At the r2SCAN level, Mn6FeOsIr2 (No. 109) shows an enthalpy of formation of -0.24 eV per atom.

At the r2SCAN level, PdSnF6 (No. 225) shows a net magnetization of 0.00 μ_B/atom.

According to PBE, CePt4B (No. 191) has a shear modulus G of 67.8 GPa and an E of 181 GPa.

At the r2SCAN+D4 level, SmSI-type hafnium nitride chloride shows a mass per unit volume of 7.35 g/cm3 and an energy relative to the most stable decomposition products of -158 meV/atom.

At the HSE06 level, RbH2SI (No. 51) shows a calculated bandgap of 4.82 eV.

According to r2SCAN+U+rVV10, MnTaBr6 (No. 58) has an atomic volume of 29.3 Å³ per atom.

At the rev-vdW-DF2 level, Ba2PoI2 (No. 166) shows an enthalpy of formation of -1.72 eV per atom.

At the r2SCAN level, uranium antimonide (No. 221) shows a mass per unit volume of 11.25 g/cm3, an energy relative to the most stable decomposition products of 150 meV/atom, a cohesion energy of 4.58 eV per atom and an electronic density of states at the Fermi level N(EF) of 0.25 per eV per atom. When USb (Fm-3m) is measured, the cohesive energy is 930 kJ/mol (heats of formation). When USb (NaCl type, Fm-3m) is measured, the density is 9.98 g/cm³.